Within r2SCAN meta-GGA, cubic antiperovskite Sr3SiO (Pm-3m) is found to have a unit-cell parameter a of 5.043 Å, a density ρ of 3.975 g/cm^3, an average nearest-neighbor distance of 2.730 Å and a mean Si–neighbor distance (12 nearest neighbors) of 3.566 Å.

8H-zinc sulfide (-3.6% biaxial strain in the (10-10) plane, other dimensions held) was studied in HSE06 hybrid DFT, where its calculated energy gap equals 3.59 eV. In experiments on unstrained ZnS (8H, P63mc), the band gap is 3.83 eV.

La₂Ag₂SiGa (P3m1, no. 156) was studied in DFT (PBEsol), where its E_f equals -0.51 eV per atom.

Within SevenNet-l3i5 (machine-learned potential), FeCo₂Pt (P4/mmm, no. 123) is found to have a stiffness matrix element C44 of 128.0 GPa, a Hill-averaged Poisson ratio of 0.325, a polycrystalline longitudinal elastic wave velocity v_l of 5.671 km s⁻¹, a polycrystalline transverse sound velocity of 2.889 km s⁻¹ and a θ_D^el of 418.2 K.

Within r2SCAN meta-GGA, Sc₃GaO₆ (Cmc2₁, no. 36) (at 12 GPa) is found to have a lowest optical-branch frequency at the BZ center (negative for an imaginary mode) of 108.4 cm-1, an average high-frequency dielectric constant of 4.396 and a long-wavelength refractive index n_∞ averaged over polarisation directions of 2.097.

MgScPdCu (F4̄3m, no. 216) was studied in DFT (PBEsol), where its electron-phonon resistivity at 300 K equals 12.1 μΩ-cm.

Within LMBJ, InAlPSb (Pmm2, no. 25) (-3% biaxial strain in the (001) plane) is found to have a calculated energy gap of 0.64 eV.

Within DFT (PBEsol), Ta₃Rh (Pm3̄n, no. 223) is found to have a Hill-averaged Poisson ratio of 0.296, a polycrystalline longitudinal elastic wave velocity v_l of 4.963 km s⁻¹, a polycrystalline transverse sound velocity of 2.669 km s⁻¹ and a θ_D^el of 347.2 K.

MoSi2C3 (Imm2) was studied in DFT (PBEsol), where its incompressibility equals 216 GPa.

Within PET-OMat-S (machine-learned potential), VCr₇ (I4/mmm, no. 139) is found to have an E_f of -0.03 eV per atom.

Within DFT (PBEsol), Hg₂ZnSeTe₂ (Imm2, no. 44) (-3.6% uniaxial strain along [100]) is found to have a lowest optical-branch frequency at the BZ center (negative for an imaginary mode) of 16.39 cm-1.

CsRbV₂N₄ (F4̄3m, no. 216) was studied in TM, where its E_f equals -0.80 eV per atom.

Within DFT (PBEsol), Na2HfCl4Br2 (I4/m) (remark: doubtful) is found to have a direction-averaged hole mass m_h (harmonic mean) of 2.029 mₑ.

Cu4ZrTe4 (I-42m) (on the lattice of Cu4TiTe4) was studied in BEEF-vdW, where its calculated E_g^dir equals 1.458 eV.

Within r2SCAN meta-GGA, Zr₄TaAl (Amm2, no. 38) is found to have an average volume per atom of 20.9 Å³/atom.

Within HSEsol, Fe₈Co₂InSn (I4/mmm, no. 139) is found to have a N(E) within ~0.4 eV of E_F of 0.401 states/eV per atom, a spin polarization near the Fermi level of -40.16 % and a highest spin magnetic moment among all atomic sites of 3.158 μB.